Computed values

In-Ga-Sn compound InGa$_{3}$Sn$_{3}$ (P6$_{3}$/m, no. 176) | r2SCAN meta-GGA | CIE L*: 96 | CIELAB a*: 0.00 | b*: 0.00 | colour coordinate C* (CIELAB): 0.00